First-principles data

A surface Ge atom (bonded to 3 Ge, and to Hf of the adsorbate; 0.3 Å below the adsorbate-free surface's top heavy atom) beside intact adsorbed HfCl4 on adsorbate-free Ge(100) with buckled Ge-Ge dimers in a p(2×2) arrangement (coverage = 0.78/nm2) was studied in r²SCAN ΔSCF on r²SCAN+rVV10 geometries (remark: its lab check passed, but had no case like this; a 3p hole stands in for the 3d one), where its Ge 3d5/2 core-level binding energy (CLBE, from the surface's pre-adsorption vacuum level, aligned to one measured peak) equals 33.49 eV, its binding energy offset of the germanium 3d5/2 photoemission peak from the substrate's own peak equals -0.31 eV, its initial-state Ge 3d5/2 chemical shift referenced to the substrate signal equals -0.30 eV and its screening component of the substrate-referenced germanium 3d5/2 binding-energy shift equals -0.01 eV.